First-principles data

hydroxylated β-Ga2O3(010), with 5.8 terminal OH and 5.8 bridging OH per nm², C atom (in C4H10Ga; bonded to 2 H, C and Ga; C-C 1.54 Å, C-Ga 1.97 Å) of the adsorbed product of the step O-H* + GaEt3 → O-GaEt2* + C2H6, coverage 0.73 per nm²; HSE06 ΔSCF on r²SCAN+rVV10 geometries (remark: not checked against measurements; the product may have lower forms); C 1s CLS relative to C bonded to 2 H, C and Ga in gas-phase TEGa: -0.98 eV
monoclinic HfO2 [P21/c], Al on Hf's site next to W on Hf's site, charge -2, spin 3/2, about C1 symmetry, nucleus: Hf with 7 O at 2.02 to 2.27 Å, 3.36 Å from the atom with the most spin; HSE06; Voronoi spin population of the atom: 0.011 electrons; PAW-sphere s spin population of the atom: 0.001 electrons; integrated d spin density inside the atomic PAW sphere: 0.010 electrons